DFT results

formula & space group & case & method & remark & result \\
\hline
monoclinic La$_4$SeS$_3$O$_4$ & Cm & - & SevenNet-l3i5 (machine-learned potential) & - & bulk elastic modulus 83 GPa \\
rhombohedral Mg$_2$RuFeO$_6$ & R3 & Li$_{\mathrm{i}}$ (q = 0) defect, calculated in a cell of 40 atoms & r2SCAN meta-GGA & doubtful & largest local spin magnetic moment μ$_{spin}$ 3.842 Bohr magnetons \\